DFT results

Within HSE06, cubic Cs2NiF6 (Fm-3m, #225) is found to have a calculated band gap of 4.01 eV.
Within PBEsol, BaPrAlO4 (Cmcm) is found to have a largest local spin magnetic moment μ_spin of 1.903 μB and an energy relative to the I4mm ordering of 4.614 meV/atom.